Computed values

Crystal	Symmetry	Case	Theory	Remark	Result
SnGeSeTe	-	sheet, -1.6% uniaxial strain along a shortest lattice vector	rSCAN	doubtful	conduction band minimum below the vacuum level 3.45 eV
Cd8S5Se3	P3m1	-	PBEsol	-	mass density 5.154 g/cm³; mean nearest-neighbour (NN) spacing 2.547 Å; unit cell dimension a 4.195 Å; lattice parameter c 27.42 Å; ⟨d⟩ from the Cd site to its 4 NNs 2.570 Å
Ag3Pd3Sn2	P-6m2	-	r2SCAN	-	density of states N(E) averaged over approximately EF ± 0.2 eV 0.408 states/eV per atom
PbCdTe2	C2/m	-	PBEsol	-	atomic volume 30.1 A^3/atom
FeNiBP	Pm	at 2 GPa	PBE	-	density of states N(E) averaged over approximately EF ± 0.2 eV 0.559 states/eV per atom
CuPt-ordered Ga2PAs	R3m	-	LDA	-	atomic volume 20.9 A^3/atom
ZrTiSi2	P2/m	-	LAK	-	density of states N(E) averaged over approximately EF ± 0.2 eV 0.474 states/eV per atom; average band velocity magnitude at EF 3.929 10⁵ m/s
Ir3Ni3Cd8	C2/m	+0.8% biaxial strain in the (010) plane	SevenNet-0 (machine-learned potential)	-	strain energy Es 0.724 meV per atom; average in-plane stress (σxx + σyy)/2 (tensile > 0) 0.815 GPa
Sr3HfTi2O9	P4/mmm	-	rVV10	-	calculated direct gap Eg,dir 2.076 eV
W3MoS8	P-6m2	-2.25% biaxial strain in the (0001) plane, other dimensions held	PBE+D3(BJ)	without LO-TO splitting	highest phonon wavenumber at q = 0 (without LO–TO splitting) 477 1/cm
WC-type molybdenum monocarbide	-	at 9 GPa	PBE	without LO-TO splitting	highest phonon wavenumber at q = 0 (without LO–TO splitting) 615 1/cm
CdAs2SnS6	-	2D sheet, on the lattice of CdP2SnS6	PBEsol	-	ionization energy 5.57 eV
In2SbAs	I-42d	-	PBEsol	-	unit cell dimension a 6.311 Å; lattice parameter c 12.57 Å; mass density 5.654 g/cm³; mean nearest-neighbour (NN) spacing 2.691 Å; d_min(In–any atom) 2.650 Å
NaY3S3TeSe	P-6	-	PBEsol	-	unit cell dimension a 9.540 Å; lattice parameter c 4.267 Å; mass density 2.925 g/cm³; mean nearest-neighbour (NN) spacing 2.618 Å
Hf3SnO8	P-4m2	-	PBEsol	without LO-TO splitting	highest phonon wavenumber at q = 0 (without LO–TO splitting) 682 1/cm
YAlSi2O7	C2	-	PBE	doubtful	hole eff. mass (directional harmonic avg.) 2.721 mₑ